## BaPbSn2F8, neutral F-site vacancy (VF) (site 3 of 4) in a sheet, calculated in a cell of 24 atoms
PBE results
vertical height h between the lowest and highest atoms: 6.624 Å
mean outward relaxation of the nearest neighbours around the defect: -0.024 Å
largest host-atom relaxation distance: 0.561 Å

## Ru2Ni2Cu(001) (space group C2/m, No. 12), film 10.8 angstroms in thickness
PBE results
E_vac − EF: 5.06 eV

## ScInO3 (space group R3c, No. 161)
PBEsol results
Hill shear modulus: 70.43 GPa
isotropic Young's modulus in the Voigt–Reuss–Hill (VRH) scheme: 186.3 GPa
C11: 294.1 GPa
C12: 153.9 GPa
C13: 119.0 GPa
C33: 228.9 GPa

## zinc-blende HfC (space group F-43m), neutral Hf vacancy, 32-atom cell, Hf-rich
PBEsol results
defect formation enthalpy ΔHf: 8.44 eV

## CuInSn2O6 (space group R3, No. 146)
SCAN results
electronic DOS in a window of about ±0.4 eV centered on the Fermi energy: 0.125 states/eV per atom

## WTaN2 (space group P-6m2), neutral N interstitial, 36-atom cell
PBE results
electronic DOS in a window of about ±0.4 eV centered on the Fermi energy: 0.350 states/eV per atom

## SnGe7 (space group Cm, No. 8), Ga atom occupying a Sn lattice site (GaSn), 1 in every 4 substituted
MACE-MPA-0 (machine-learned potential) results
substitutional energy: -0.12 eV

## Si5Ge3 (space group P-43m, No. 215), Ga atom occupying a Si lattice site (GaSi) (next to 3 Ge and 1 Si), 1 in every 20 substituted
PBEsol results
remark: doubtful
substitutional energy: 0.24 eV

## NaSbSSe (space group R3m, No. 160)
PET-OMat-S (machine-learned potential) results
heat of formation: -0.64 eV per atom

## TaNbO5(100) (space group Pmn21, No. 31), film 9.6 angstroms in thickness
PBEsol results
γ_surf: 0.81 J/m²

## NaAgTaSbO6 (space group R3, No. 146)
PBE results
energy relative to the composition-weighted average of Ag2TaSbO6 and Na2TaSbO6 in their R-3 forms: 0.686 meV atom⁻¹

## α-TiBr3
LDA results
remark: doubtful: it includes the strain energy of another functional's geometry
heat of formation: -1.55 eV per atom
lab value: formation enthalpy -131.5 kcal/mol (BiI3 type, 298 K)